First-principles data

SnSrSb2 (space group #140); HSE06 hybrid DFT; calculated electronic band gap 0.0 eV
HgPo (space group #225); HSE06 hybrid DFT; calculated electronic band gap 0.0 eV
MnZn2 (space group I41/amd); r2SCAN meta-GGA; calculated electronic band gap 0.0 eV
CaTbInBr6 (space group P-31c); r2SCAN+rVV10 (remark: 4f levels left out); calculated electronic band gap 3.2 eV
LaRhCuGa2 (space group I-4m2); r2SCAN meta-GGA; calculated electronic band gap 0.0 eV
Pa3CeN4 (space group #65); r2SCAN meta-GGA; calculated electronic band gap 0.0 eV
NdCs3As2O6 (space group #164); HSE06 hybrid DFT (remark: 4f levels left out); calculated electronic band gap 4.4 eV
Sc3LaS6 (space group #11); HSE06 hybrid DFT; calculated electronic band gap 1.4 eV
Li2CePuF8 (space group I-4); HSE06 hybrid DFT; calculated electronic band gap 3.7 eV
K3NdSm2Te6 (space group C2/m); HSE06 hybrid DFT (remark: 4f levels left out); calculated electronic band gap 1.9 eV
C5H12ClN3O2 (space group P21); HSE06 hybrid DFT; calculated electronic band gap 6.1 eV
Y4GaSbS9 (space group Aea2); r2SCAN meta-GGA; calculated electronic band gap 2.6 eV; vs measured: Y4GaSbS9 (orthorhombic): band gap = 2.06 eV
ZnHSe (space group #12); HSE06 hybrid DFT; calculated electronic band gap 3.0 eV
MgPbBr4 (space group #10); HSE06 hybrid DFT; calculated electronic band gap 3.8 eV
ZrPr2S5 (space group #62); HSE06 hybrid DFT (remark: 4f levels left out); calculated electronic band gap 1.8 eV
Np2CrRb3S6 (space group #12); HSE06 hybrid DFT; calculated electronic band gap 1.2 eV
Cs2SrP2O6 (space group R-3m); HSE06 hybrid DFT; calculated electronic band gap 6.4 eV
C18H14AuCl2PS (space group #2); r2SCAN+rVV10; calculated electronic band gap 2.7 eV
FeGe3 (space group #2); HSE06 hybrid DFT; calculated electronic band gap 0.0 eV
BiYb2Rb2P (space group #99); HSE06 hybrid DFT; calculated electronic band gap 1.3 eV
AmKFr2F6 (space group #225); HSE06 hybrid DFT; calculated electronic band gap 3.7 eV
Be5Pt (space group #216); HSE06 hybrid DFT; calculated electronic band gap 0.3 eV
NbFr3F8 (space group #121); HSE06 hybrid DFT; calculated electronic band gap 6.1 eV
Pb2CsF7 (space group #65); HSE06 hybrid DFT; calculated electronic band gap 0.0 eV